Computed values

- ZnSb₂O₆ in P4₂/mnm: r²SCAN a-axis length 4.676 Å, unit-cell edge length c 9.283 Å; vs experiment: a = 4.67, c = 9.26 Å (trirutile)
- alunite (KAl₃(SO₄)₂(OH)₆): PBE0 ΔE_f -1.93 eV per atom; vs experiment: formation enthalpy = -2.0608 eV/atom (298.15 K)